tetragonal Nb₆VPd in I4/mmm, tetragonal by MACE-MPA-0 (machine-learned potential) → volume 17 Å3/atom